First-principles data

1. L12 PtCu₃, +1% (110) biaxial strain: DFT-HSE06 DOS within ~0.2 eV of E_F 0.250 states/eV per atom, E(ε) − E(0) 2.175 meV per atom, average in-plane stress (tensile positive) 2.616 GPa
2. Co₃CuAl₄ (P2/m): DFT-r2SCAN DOS within ~0.2 eV of E_F 0.498 states/eV per atom
3. PuIn3 (Pm-3m): DFT-HSE06 (remark: not the ground state; doubtful) DOS within ~0.2 eV of E_F 1.390 states/eV per atom, spin polarisation near the Fermi level 66.13 %, maximum site-projected spin moment 5.211 Bohr magnetons
4. NiZn₃ (I4/mmm), in the NiAu₃ lattice: revTPSS (remark: doubtful: the average over energy may be far from the value at the Fermi level itself, and can even change the other way) DOS within ~0.2 eV of E_F 0.424 states/eV per atom
5. L12 TiAl3 (Pm-3m), -0.75% biaxial strain in the (001) plane: DFT (LDA) DOS within ~0.2 eV of E_F 0.590 states/eV per atom, avg. Fermi velocity v_F 5.183 10⁵ m/s
6. Cr₂Rh₃ (I4/mmm): OFR2 DOS within ~0.2 eV of E_F 0.980 states/eV per atom
7. Ti3S4Se2 (P3m1): rev-vdW-DF2 DOS within ~0.2 eV of E_F 0.436 states/eV per atom
8. Zr₂Te (Cmcm), -3% (010) biaxial strain: DFT-PBEsol DOS within ~0.2 eV of E_F 0.686 states/eV per atom, E(ε) − E(0) 23.15 meV per atom, average in-plane stress (tensile positive) -6.058 GPa